DFT results

With WC, we obtain for the (10-10) surface plane of Ca2YGa6 [P6/mmm] (slab thickness = 19.0 Å) a DOS near EF (about ±0.2 eV) of 0.504 states/eV per atom.
With r2SCAN meta-GGA, we obtain for the (001) surface of Nb2CoSi2 [C2/m] (15.9 Å film) a DOS near EF (about ±0.2 eV) of 0.551 states/eV per atom.
Calculations on LaRhNiGa2 [P4/nmm] with BEEF-vdW yield a DOS near EF (about ±0.2 eV) of 0.591 states/eV per atom.
With HSEsol, we obtain for the (100) surface of Mn3Co4Ga [I4/mmm] (7.9 Å film) a DOS near EF (about ±0.2 eV) of 0.234 states/eV per atom, a spin polarization near the Fermi level of 22.04 % and a highest spin magnetic moment among all atomic sites of 3.983 μ_B.
With DFT (PBEsol), we obtain for the (11-20) surface plane of Y4PdCu2Zn [R-3m] (slab thickness = 7.3 Å) a DOS near EF (about ±0.2 eV) of 0.883 states/eV per atom.
With r2SCAN+SOC, we obtain for TaMo3C2N2 [P-6m2] a DOS near EF (about ±0.2 eV) of 0.238 states/eV per atom.
Calculations on Zr4NbPd3 [P4/mmm] with SG4 yield a DOS near EF (about ±0.2 eV) of 1.150 states/eV per atom.
Calculations on the (100) surface plane of CaCu2Al2 [P4/nmm] (slab thickness = 4.1 Å) with HSE06 hybrid DFT (remark: doubtful) yield a DOS near EF (about ±0.2 eV) of 0.368 states/eV per atom.
Calculations on Zr2TiAu [P4/mmm] with DFT-LDA yield a DOS near EF (about ±0.2 eV) of 0.917 states/eV per atom and an average vF of 2.571 10⁵ m/s.
Calculations on the (110) surface plane of ScNiSn [F-43m] (slab thickness = 10.8 Å) with r2SCAN meta-GGA yield a DOS near EF (about ±0.2 eV) of 0.642 states/eV per atom.
Calculations on Ti3Co2Cu3 [P-62m] with DFT (PBEsol) yield a DOS near EF (about ±0.2 eV) of 0.672 states/eV per atom, a G_Hill of 69.29 GPa, a VRH-averaged elastic modulus E of 182.1 GPa, a second-order elastic constant C11 of 268.5 GPa, a second-order elastic constant C12 of 114.6 GPa and a second-order elastic constant C13 of 120.5 GPa.
Calculations on the (10-10) surface plane of PdNiSn2 [P-3m1] (slab thickness = 13.9 Å) with DFT-LDA yield a DOS near EF (about ±0.2 eV) of 0.536 states/eV per atom.